{"compound": "bare CoSi2(111), ending in a Si-Co-Si trilayer", "system": "C atom (bonded to H and 2 C; one of 4 alike) of intact adsorbed ZrCp(NMe2)3, coverage 0.91 per nm²", "method": "PBEsol ΔSCF on r2SCAN+rVV10 geometries", "remark": "not checked against measurements; partly dissociated, with a bond stretched by over 18%; the hole is probably overscreened in this small cell; a charge-transfer final state, so the main line may lie higher", "core-level C 1s binding-energy shift (relative to C bonded to H, 2 C and Zr in gaseous ZrCp(NMe2)3, after adding the adsorbate-free surface's work function) [eV]": -0.73}
{"compound": "elementary step cyclo[CH2CH2CH2CH2CH2CH2CH2CH2]* → cyclo[CH2CH2CH2CH2CH2CH2CH2CH]* + H* on η2-phase CuAl(001) with mixed Al/Cu termination (lattice setting b < c < a)", "method": "harmonic transition-state theory on r2SCAN+rVV10//rev-vdW-DF2", "remark": "the same calculation in rev-vdW-DF2 missed its lab check on barriers", "log10 of the forward rate constant in s⁻¹ at 200 °C": -2.3, "log10 of the forward rate constant in s⁻¹ at 300 °C": 0.2, "log10 of the forward rate constant in s⁻¹ at 400 °C": 2.0, "300 °C reverse rate constant per site at unit coverages, log10(k/s⁻¹)": 0.7, "log10 of the fraction of gas-phase collisions with the surface that lead to reaction at 300 °C": -11.0}
{"compound": "monoclinic ZrO2", "space_group": "P21/c", "system": "Sc(Zr)–Al(Zr) pair, charge -1, spin 1/2, about C1 symmetry, nucleus: Al with 6 O at 1.86 to 2.05 Å, part of the defect, 2.05 Å from the atom with the most spin", "method": "DD-PBE0 on HSE06 geometries", "remark": "this charge is never the stable one; the isotropic part lacks core polarization", "²⁷Al Fermi contact coupling A_iso [MHz]": -18.6, "axial part b of the aluminum-27 hyperfine interaction (A∥ = A_iso + 2b) [MHz]": 0.90}
{"compound": "the reactant complex of the gas-phase protolysis WHCp2Cl + HCl → WCp2Cl2 + H2", "system": "singlet", "method": "ωB97X-D3(BJ)", "tungsten–hydrogen distance for the bond that the reaction cleaves [angstrom]": 1.69, "W–H Mayer BO (bond cleaved in the reaction)": 0.89, "hydrogen–chlorine distance for the bond that the reaction cleaves [angstrom]": 1.31, "H–Cl Mayer BO (bond cleaved in the reaction)": 0.89, "separation of the tungsten and chlorine atoms between which the reaction forms a bond [angstrom]": 4.38, "Mayer bond order (MBO) of the W–Cl bond created during the reaction": 0.03}